Simulation summary

| formula | space group | system | theory | remark | result |
|---|---|---|---|---|---|
| IrMoTiZr | F-43m, cubic | point defect Hf_Ti, 1 out of 8 | PET-OMat-S (machine-learned potential) | - | energy of substitution 0.01 eV |
| Ge3Sn | P-1, triclinic | point defect Pb_Sn (next to 2 Ge and 2 Sn), 1 out of 8 | HSE06 hybrid DFT | - | DOS near EF (about ±0.4 eV) 0.056 states/eV per atom |
| Hg8S6TeSe | Pm | - | MS1 | doubtful: it includes the strain energy of another functional's geometry | ΔHf -0.14 eV/atom |
| Ag4Cu5 | I4/mmm, tetragonal | - | BEEF-vdW | doubtful: it includes the strain energy of another functional's geometry | ΔHf 0.11 eV/atom |